{"compound": "amorphous Ga-Zn mixed oxide with a molar Ga-to-Zn ratio of 1:5", "system": "Zn atom (neighbours O at 1.93, 1.96 and 2.06 Å; nearest metal Ga at 2.71 Å; 1.96 Å from the defect) at an O vacancy holding one H (charge 0; as H on metal; the missing O was bonded to 1 Ga and 3 Zn; nearest metals Ga at 1.6 Å, Zn at 2.0 Å, Zn at 2.1 Å, Zn at 2.8 Å and Ga at 3.2 Å)", "method": "LAK on r2SCAN geometries", "remark": "a learned potential made the glass; this form is never the stable one in HSE06", "s-projected atomic spin population (PAW sphere) [electrons]": 0.068, "atomic p spin population (PAW sphere) [electrons]": 0.056, "atomic d spin population ρd within the PAW radius [electrons]": 0.004}
{"compound": "amorphous In-Ga-Zn oxide (In:Ga:Zn = 4:2:3)", "system": "O atom (bonded to 1 In and 3 Zn; 3.26 Å from the defect) at interstitial H (charge +1; as a hydroxyl; nearest metals Zn at 2.5 Å, Zn at 2.5 Å, In at 2.5 Å, Ga at 2.8 Å and Ga at 2.8 Å)", "method": "LAK on r2SCAN geometries", "remark": "such values missed their lab check; a learned potential made the glass", "electric quadrupole coupling constant C_Q of the O-17 nucleus [MHz]": -3.26}
{"compound": "clean Cu(111)", "system": "C atom (bonded to H, 2 C and Mg; one of 4 alike) of intact adsorbed MgCp2, at a coverage of 1.14/nm²", "method": "r2SCAN ΔSCF on r2SCAN+rVV10 geometries", "remark": "not checked against measurements; partly dissociated, with a bond stretched by over 18%; at best metastable, as a reacted form is lower", "core-level C 1s binding-energy shift (relative to C bonded to H, 2 C and Mg in gaseous MgCp2, after adding the adsorbate-free surface's work function) [eV]": -1.05, "initial-state part of the C 1s shift (relative to C bonded to H, 2 C and Mg in gaseous MgCp2, after adding the adsorbate-free surface's work function) [eV]": 1.05, "final-state (screening) part of the C 1s shift (relative to C bonded to H, 2 C and Mg in gaseous MgCp2, after adding the adsorbate-free surface's work function) [eV]": -2.10}
{"compound": "CH2CHCH2 on Ir(211)", "system": "slab cell with a surface area of 1.09 nm²", "method": "RPBE//rev-vdW-DF2", "remark": "a forced packing, past saturation", "mean formation energy per adsorbate at 6.4 per nm², against CH4(g) and H2(g) [eV]": 3.90, "mean formation energy per adsorbate at 7.3 per nm², against CH4(g) and H2(g) [eV]": 4.14}
{"compound": "bcc Mo(100) with an ordered adlayer of one H atom per primitive surface cell", "system": "primitive surface unit cell", "method": "r²SCAN", "remark": "not checked against measurements; the bare face reconstructs in a wider cell; the layer's order was imposed; the layer has no moiré or disorder to scatter from", "electron interband reflection coefficient": 0.44}
{"compound": "amorphous InGaZnO4 (cooled at 270 K/ps)", "system": "Zn atom (neighbours O at 1.91, 1.96, 2.00 and 2.08 Å; nearest metal Zn at 2.89 Å; 2.42 Å from the defect) at an O vacancy (charge +2; the missing O was bonded to 1 In, 1 Ga and 2 Zn; nearest metals In at 2.4 Å, Zn at 2.4 Å, Ga at 2.6 Å, Zn at 3.0 Å and Zn at 3.2 Å)", "method": "LAK on r2SCAN geometries", "remark": "such values missed their lab check; a learned potential made the glass", "⁶⁷Zn quadrupole coupling constant (C_Q) [MHz]": 29.2, "EFG tensor asymmetry": 0.80}
{"compound": "single Y adatom on freestanding single-layer h-BN with an N-centred tetravacancy (central N and its three neighbours removed)", "method": "RPBE on r2SCAN+rVV10 geometries", "remark": "the same calculation in r2SCAN+rVV10 missed its lab check", "binding energy at the global-minimum site with respect to the free atom, positive if bound [eV]": 11.03, "ETS (through-sheet penetration, free atom = 0) [eV]": -11.05, "energy of the most strongly bound site measured from the adatom state on the pristine sheet [eV]": -11.08, "ΔETS for passing through the sheet (ref. adatom on pristine sheet) [eV]": -11.11}
{"compound": "gas-phase negative ion formation via e⁻ + RhH(CO)4 → Rh(CO)4⁻ + H", "method": "PBE0-D3(BJ)//ωB97X-D3(BJ)", "remark": "not checked against measurements", "thermodynamic threshold (T = 0 K) [eV]": 0.02}
{"compound": "electron-impact cracking of GeClI gas to GeI⁺ + Cl + 2e⁻", "method": "PBE0-D3(BJ)//ωB97X-D3(BJ)", "remark": "not checked against measurements", "thermodynamic threshold (T = 0 K) [eV]": 11.19}
{"compound": "amorphous In-Ga-Zn-O (In:Ga:Zn = 1:3:2)", "system": "O atom (bonded to 1 In and 2 Ga; 2.65 Å from the defect) at an O vacancy holding two H (charge 0; as two H on metals; the missing O was bonded to 2 Ga and 1 Zn; nearest metals Ga at 1.7 Å, Zn at 2.0 Å, Ga at 2.0 Å, Ga at 3.1 Å and In at 3.4 Å)", "method": "r²SCAN", "remark": "such values missed their lab check; a learned potential made the glass", "electric quadrupole coupling constant C_Q of the O-17 nucleus [MHz]": 5.35, "EFG tensor asymmetry": 0.64}
{"compound": "tetragonal HfO2:Si (P42/nmc, Si at 6.25% of cations)", "system": "in-plane lattice fixed to the polar phase's (111) plane at +1% biaxial strain, most stable orientation of this phase, one Hf30Si2O64 special quasirandom structure", "method": "r2SCAN+rVV10", "remark": "not checked against measurements; the tetragonal cell is distorted, and is tetragonal only on average", "mean optical dielectric constant": 4.62}
{"compound": "surface dissociation step Ti(NH)Cl3* + * → Ti(NH)Cl2* + Cl* on N/Ti-terminated TiN(100)", "method": "optB88-vdW//rev-vdW-DF2", "remark": "the same calculation in rev-vdW-DF2 missed its lab check", "Ea from the adsorbed reactant [eV]": 0.84}